Calculated properties

| Compound | Case | Method | Remark | Result |
|---|---|---|---|---|
| gaseous Pd(NH2)(acac) | name: (acetylacetonato)(amido)palladium | G0W0@ωB97X-D3(BJ)//ωB97X-D3(BJ) | not checked against measurements | binding energy of the occupied level numbered 13 from the HOMO, degenerate sets counted once 15.2 eV; binding energy of the occupied level numbered 14 from the HOMO, degenerate sets counted once 15.5 eV; binding energy of the occupied level numbered 15 from the HOMO, degenerate sets counted once 16.3 eV; binding energy of the occupied level numbered 16 from the HOMO, degenerate sets counted once 16.7 eV; binding energy of the occupied level numbered 17 from the HOMO, degenerate sets counted once 17.7 eV; binding energy of the occupied level numbered 18 from the HOMO, degenerate sets counted once 19.4 eV |
| amorphous InGaZnO4 surface carrying 6.9 × 10¹⁴ OH/cm² | band of the O-H stretch of hydrogen-bonded OH bonded to two Zn (one mode per cell) at the reacting site after the step O-H* + O-WF5* → (O)2WF4* + HF (earlier: WF6 binds at O-H and loses F as HF), in-plane cell area of 1.2 nm² | rev-vdW-DF2 | such values missed their lab check in r2SCAN+rVV10; one small patch, and a learned potential made the glass; the product may have lower forms | harmonic vibrational wavenumber ν̃ 3465 cm⁻¹ |
| Si(111), with one H on each top Si atom | etch step (*Si)GeCl3 + HF(g) + H2O(g) → *SiH + GeCl3F(g) + H2O(g) (HF breaking the last Ge-Si back bond, with H2O as the proton's relay), 1.15 nm² cell | r2SCAN+rVV10 | its k-points omit Γ, so the gap may be too wide | vacuum-aligned lowest unoccupied level of the product slab, free of gaseous products -3.62 eV |
| SnO2 (P42/mnm) doped on the O site at an atomic ratio I/(I + O) = 1.04% (5.7×10²⁰ cm⁻³) | neutral dopants in periodic images, cell of undoped host at r2SCAN, C_s, no SOC | TASK on r2SCAN geometries | not checked against measurements; another form is close in energy, and other methods may prefer it | doping-induced shift of the lowest sublevel of the split valence band edge -0.065 eV; spectral weight w of the lowest-lying state split from the VB edge 67 %; shift caused by doping in the second lowest of the levels split from the top of the valence band 0.001 eV; share of the valence-band-edge spectral weight in the second-lowest split level 15 %; ΔE_VB of the third-lowest split valence band edge level on doping 0.237 eV; third-lowest split VB-edge level spectral weight 11 % |